Simulation summary

Calculations on V3W2O12 (space group Pbcn) with r²SCAN+U yield a Bader partial charge averaged over V sites of 2.25 e, a Bader partial charge averaged over W sites of 3.09 e and a Bader partial charge averaged over O sites of -1.08 e.
With r2SCAN, we obtain for TiNb6Pt (space group Amm2) a Bader partial charge averaged over Ti sites of 1.09 e, a Bader partial charge averaged over Nb sites of 0.15 e and a Bader partial charge averaged over Pt sites of -2.02 e.
Calculations on BaIn2Bi (space group P4/mmm) with r²SCAN+rVV10 yield a Bader partial charge averaged over Ba sites of 1.12 e, a Bader partial charge averaged over In sites of -0.15 e and a Bader partial charge averaged over Bi sites of -0.82 e.
Calculations on Ir6RhFe5 (space group Cmmm) with r2SCAN yield a Bader partial charge averaged over Fe sites of 0.79 e, a Bader partial charge averaged over Rh sites of -0.06 e and a Bader partial charge averaged over Ir sites of -0.65 e.
With r2SCAN, we obtain for AlNi6Mg5 (space group Immm) a Bader partial charge averaged over Mg sites of 1.56 e, a Bader partial charge averaged over Ni sites of -1.56 e and a Bader partial charge averaged over Al sites of 1.56 e.
Calculations on ordered Sr3As1.5P0.5 (space group P2_1/c) with r²SCAN+rVV10 yield a Bader partial charge averaged over Sr sites of 1.39 e, a Bader partial charge averaged over As sites of -2.08 e and a Bader partial charge averaged over P sites of -2.10 e.
With r2SCAN, we obtain for SnFeLa4 (space group P-1) a Bader partial charge averaged over La sites of 0.80 e, a Bader partial charge averaged over Fe sites of -1.35 e and a Bader partial charge averaged over Sn sites of -1.85 e.
With r2SCAN, we obtain for V4GeSiN2 (space group P-6m2) a Bader partial charge averaged over V sites of 1.27 e, a Bader partial charge averaged over Ge sites of -0.81 e, a Bader partial charge averaged over Si sites of -0.82 e and a Bader partial charge averaged over N sites of -1.74 e.
Calculations on Ga2PdMg8 (space group C2/m) with r2SCAN yield a Bader partial charge averaged over Mg sites of 1.41 e, a Bader partial charge averaged over Pd sites of -4.51 e and a Bader partial charge averaged over Ga sites of -3.37 e.
Calculations on LaZnAl (space group Imma) with r2SCAN yield a Bader partial charge averaged over La sites of 1.09 e, a Bader partial charge averaged over Zn sites of -0.73 e and a Bader partial charge averaged over Al sites of -0.35 e.
With r2SCAN, we obtain for Ni8MgCa3 (space group R3m) a Bader partial charge averaged over Ca sites of 1.25 e, a Bader partial charge averaged over Mg sites of 1.54 e and a Bader partial charge averaged over Ni sites of -0.66 e.
With r2SCAN, we obtain for Yb4Ni2C5 (space group Pmm2) a Bader partial charge averaged over Yb sites of 1.60 e, a Bader partial charge averaged over Ni sites of -0.19 e and a Bader partial charge averaged over C sites of -1.20 e.
With r²SCAN+U, we obtain for MnZnO2 (space group I-42d) a Bader partial charge averaged over Zn sites of 1.27 e, a Bader partial charge averaged over Mn sites of 1.44 e and a Bader partial charge averaged over O sites of -1.35 e.
Calculations on CePb2Rb3Se6 (space group C2/m) with r²SCAN+rVV10 yield a Bader partial charge averaged over Rb sites of 0.79 e, a Bader partial charge averaged over Pb sites of 0.99 e, a Bader partial charge averaged over Ce sites of 1.86 e and a Bader partial charge averaged over Se sites of -1.03 e.
With r²SCAN+rVV10, we obtain for InPb2Tl2Br7 (space group Imm2) a Bader partial charge averaged over Tl sites of 0.69 e, a Bader partial charge averaged over Pb sites of 1.17 e, a Bader partial charge averaged over In sites of 0.77 e and a Bader partial charge averaged over Br sites of -0.64 e.
With r2SCAN, we obtain for SrC8 (space group P6/mmm) a Bader partial charge averaged over Sr sites of 1.40 e and a Bader partial charge averaged over C sites of -0.17 e.